With DFT (PBEsol), we obtain for the (11-20) surface of Pt3CuAl6 (P3m1) (4.2 Å film) a surface energy γ of 1.54 J/m2.